First-principles data

We ran hybrid DFT (HSE06) on NaAgIn2Se4 in I-4 and found that its computed Eg^dir is 1.64 eV.